Computed values

PBEsol predicts that ZnAlBS4 in #82 has a softest optical mode frequency at q = 0 (negative if unstable) of 119.6 cm^-1, an orientationally averaged electronic relative permittivity εr,∞ of 5.773, a long-wavelength index of refraction (isotropic average) of 2.403 and a Δn (ne − no) of 0.007. PET-MAD-S 1.6 (machine-learned potential) predicts that AlSiP in #160 ((11-20)-plane biaxial strain: +1.5%) has an atomic volume of 21.0 Å^3/atom. HSE06 predicts that ordered Ba0.8Ca0.2Te in #139 has a softest optical mode frequency at q = 0 (negative if unstable) of 26.73 cm^-1. r2SCAN predicts that Cu5Ge in R32 (+1.6% biaxial strain in the (0001) plane) has a softest optical mode frequency at q = 0 (negative if unstable) of 108.6 cm^-1. r2SCAN gives ScPd2 in #70 a calculated Eg of 0.00 eV. PET-OMat-S (machine-learned potential) gives ZrPt8 in #139 (remark: without LO-TO splitting) a maximum zone-center phonon frequency (no LO-TO splitting) of 196 cm^-1. GFN1-xTB (tight binding) predicts that PbGe9Si2 in #156 has an electronic DOS in a window of about ±0.4 eV centered on the Fermi energy of 0.159 states/eV per atom. r2SCAN predicts that Ta2Ni3Ir in #166 has a crystallographic density Dx of 15.06 g cm⁻³, a mean nearest-neighbour distance of 2.527 Å, a length of lattice vector a of 4.738 Å, a c of 12.43 Å and a mean bond length between the Ir site and its 6 nearest neighbours of 2.482 Å. BLYP gives ScLaPt2Al2 in #164 (at 4 gigapascals) a calculated Eg of 0.00 eV. BEEF-vdW predicts that SrMgAgZn in #160 has an E_f of -0.22 eV atom⁻¹. r2SCAN gives CaGa2SiN4 in #121 an electron effective mass of 0.24 m_0. optPBE-vdW predicts that PdSi2P3 in #44 has an electronic DOS in a window of about ±0.2 eV centered on the Fermi energy of 0.134 states/eV per atom. BLYP predicts that Fe2MnPd in Cmmm (remark: not the ground state) has a calculated Eg of 0.00 eV. PBEsol gives LaLuSeS in #8 an atomic volume of 22.8 Å^3/atom. r²SCAN+D3(BJ) gives NaIn3P2Te2 in #115 (remark: doubtful: it includes the strain energy of another functional's geometry) an E_f of -0.51 eV atom⁻¹. PBEsol gives PdAl in #166 an atomic volume of 14.1 Å^3/atom. BEEF-vdW predicts that AlBAsSb in #25 (remark: without LO-TO splitting) has a maximum zone-center phonon frequency (no LO-TO splitting) of 545 cm^-1. PBEsol predicts that AgAl2AsSe2 in #119 (remark: doubtful) has an orientationally averaged electronic relative permittivity εr,∞ of 8.087 and a long-wavelength index of refraction (isotropic average) of 2.844. PBEsol+D3(BJ) predicts that CuInSiO4 in Imma (remark: doubtful: it includes the strain energy of another functional's geometry) has an E_f of -1.77 eV atom⁻¹. PBEsol gives Hf3TiCN3 in Pmmm an electronic DOS in a window of about ±0.2 eV centered on the Fermi energy of 0.353 states/eV per atom, a modulus of rigidity (Hill average) of 190.3 GPa, an isotropic Young's modulus in the Voigt–Reuss–Hill (VRH) scheme of 465.0 GPa, a VRH Poisson's ratio of 0.222, an isotropic aggregate VP of 6.690 km s⁻¹ and a polycrystalline transverse sound velocity of 4.000 km s⁻¹. r2SCAN gives Ca2MgNSb in #123 a modulus of rigidity (Hill average) of 56.61 GPa, an isotropic Young's modulus in the Voigt–Reuss–Hill (VRH) scheme of 133.0 GPa, a C11 of 139.3 GPa, a C12 of 17.24 GPa, a C13 of 40.64 GPa and a C33 of 140.0 GPa. HISS predicts that SnSbAsO6 in #149 has a C13 of 67.10 GPa, a C33 of 136.0 GPa, a C44 of 36.30 GPa, a VRH Poisson's ratio of 0.317, an isotropic aggregate VP of 5.843 km s⁻¹ and a polycrystalline transverse sound velocity of 3.024 km s⁻¹. SevenNet-l3i5 (machine-learned potential) gives MoPdNi2Ge2 in #99 a softest optical mode frequency at q = 0 (negative if unstable) of 79.94 cm^-1. LAK gives LiZrPtGa in #216 an electron effective mass of 1.70 m_0.